First-principles data

In-Ga-Zn oxide (amorphous, 2:1:1 metal atomic ratio), Zn atom (bonded to 4 O; 3.45 Å from the defect) at interstitial H (charge -1; as H on metal; nearest metals In at 1.8 Å, Ga at 2.4 Å, In at 2.6 Å, In at 3.2 Å and Zn at 3.4 Å); DFT (r2SCAN) (remark: such values missed their lab check; a learned potential made the glass; usually not the lowest form at this charge; includes a lasting rearrangement of the glass); quadrupole coupling C_Q of ⁶⁷Zn -27.4 MHz; field-gradient asymmetry η 0.48
amorphous InGaZnO4 of low density (4.75 g/cm³), In atom (bonded to 6 O at 2.12 to 2.41 Å), defect-free, quenched sample 5; r2SCAN with semicore states (remark: such values missed their lab check, which had only other elements; a learned potential made the glass); quadrupole coupling C_Q of ¹¹⁵In 141 MHz
the gas-phase ion-pair formation e⁻ + Si(CH2Ph)(OMe)3 → Si(CH2Ph)(OMe)2⁺ + OCH3⁻ + e⁻; PBE0-D3(BJ)//ωB97X-D3(BJ) (remark: not checked against measurements); thermochemical threshold energy at 0 K 9.43 eV
amorphous In-Ga-Zn oxide (In:Ga:Zn = 5:1:3), In atom (bonded to 6 O; 3.02 Å from the defect) at interstitial H (charge +1; as a hydroxyl; nearest metals In at 2.5 Å, In at 2.6 Å, In at 2.7 Å, In at 2.7 Å and In at 3.0 Å); HSE06 on r2SCAN geometries (remark: such values missed their lab check, which had only other elements; a learned potential made the glass); quadrupole coupling C_Q of ¹¹⁵In 126 MHz
AlH₂I adsorbate on Al₃Ta(110), Al-terminated; RPBE//rev-vdW-DF2 (remark: the same calculation in rev-vdW-DF2 missed its lab check); adsorption energy (negative if bound) -1.72 eV; formation energy (against Al(s), HI(g) and H2(g)) -1.83 eV
Cl-terminated Si(110), reaction GeH4(g) + Cl* → GeH3* + HCl(g) (exchange with a surface group; the two bonds swap partners) at a surface Si atom, slab model with a 1.25 nm² lateral cell; transition-state theory on ωB97M-V//r2SCAN+rVV10 with a CCSD(T) cluster correction (remark: not checked against measurements; includes the strain of a crowded layer); log10 of the rate of crossing the barrier in s⁻¹ (from the gas at 1 Torr, per free site, 400 °C) -23.9; log10 of the rate of crossing the barrier in s⁻¹ (from the gas at 1 Torr, per free site, 600 °C) -17.8; log10 of the rate of crossing the barrier in s⁻¹ (from the gas at 1 Torr, per free site, 800 °C) -13.9; log10 of the rate of crossing the barrier in s⁻¹ (from the gas at 1 Torr, per free site, 1000 °C) -11.2
MgO:Be (rock salt, 2 Be_Mg in 16 f.u.), single quasi-random structure, (111) layer under -1% equibiaxial strain, sp. gr. P1; r2SCAN+rVV10 (remark: not checked against measurements); strain energy relative to the stress-free cell 4.3 meV per formula unit; mean in-plane stress (positive if tensile) -3.8 GPa
reaction Rh(cod)(Cp)* + O* → Rh(cyclo[CH2CH2CHCHCH2CHCHCH])(Cp)* + OH* on Rh(111) precovered with 7.6 O per nm², 1.57 nm² cell, cod: 1,5-cyclooctadiene; harmonic transition-state theory on optB88-vdW//rev-vdW-DF2 (remark: the same calculation in rev-vdW-DF2 missed its lab check on clean surfaces' barriers; the layer rearranges into a higher form than its reference, and a lower one may exist; the search may have missed a lower arrangement of the layer; may be too fast, as any rise to the separated fragments isn't counted); log10 of the forward rate constant in s⁻¹ (200 °C, per site at unit coverages) 6.3; log10 of the forward rate constant in s⁻¹ (300 °C, per site at unit coverages) 7.6; log10 of the forward rate constant in s⁻¹ (400 °C, per site at unit coverages) 8.5
gaseous nitrogen trifluoride (NF3), F atom (bonded to N; one of 3 alike), isolated molecular species; r2SCAN+rVV10; bond length F-N 1.38 Å
atomic O adsorbed on α-quartz SiO2(0001) with 9.7 geminal silanols per nm², adsorbate density 0.70 nm^-2; r2SCAN+rVV10 (remark: at best metastable, as a reacted form is lower in r2SCAN+rVV10; a bond of the surface opens); net Bader charge on the adsorbate -0.85 e; vacuum level shift on adsorption 0.12 eV; magnitude of the adsorbate's Hirshfeld spin moment 0.00 μB
α-MoO₃(010)-supported Cu_5 cluster (bare support), adsorbed without reacting with the surface; DFT (PBEsol) (remark: the same calculation in r2SCAN+rVV10 missed its lab check; may include a change of the surface itself; an atom lies within the surface); energy of the heaped or upright form less the flat-lying form -0.20 eV
gas-phase oxidative addition Ir(EtCp) + CH4 → IrH(EtCp)(CH3); ωB97X-D3(BJ); transition-state entropy at 298 K and 1 bar (relative to the separated reactants, triplet path, step 2 of 2) -138.0 J/(mol K); zero-point contribution to the transition-state enthalpy (relative to the separated reactants, triplet path, step 2 of 2) -3.7 kJ/mol
single gas-phase pair of neutral Na and Ti atoms, b = 0 trajectory on the lowest electronic state found, as a function of relative translational energy; scalar-relativistic LDA (remark: not checked against measurements); distance of closest approach (at 1000 eV) 0.4092 Å; distance of closest approach (at 3000 eV) 0.2535 Å
beta-Ga₂O₃, substitutional sodium impurity at the gallium site (NaGa), -1 charge state, spin-1/2, at the Ga site with 6 O neighbors at an average distance of 2.00 Å, near-C1 symmetry; hybrid DFT (HSE06); net spin on all the Ga atoms -0.01 electrons; net spin on all the Na atoms 0.00 electrons; net spin on all the O atoms 1.01 electrons
first transition structure for hydrolytic scission of the Si-O bond of Si(OH)₃-OSiH₃, a molecular model of SiO₂, in water, 4 further explicit waters, in pure water, associative path; at this point: Si-O forms and 2 H transfers; ωB97M-V/SMD//B3LYP-D4; Si-O Wiberg bond order (bond to the leaving group) 0.57; intrinsic atomic orbital charge on the central Si 1.86 e; intrinsic atomic orbital charge on the leaving O -1.04 e; Si-O Wiberg bond order (forming bond) 0.49
N_O defect in a-In-Ga-Zn-O with a cation ratio of In:Ga:Zn = 1:4:1, O site, d(O–Zn) = 1.96, 1.98 Å, d(O–Ga) = 2.02 Å and d(O–In) = 2.17 Å in the defect-free cell; HSE06 (relaxed in HSE06) (remark: a learned potential made the glass; not checked against measurements, and a related check on crystals missed; one site in one model; includes a lasting rearrangement of the glass); effective correlation energy U -0.76 eV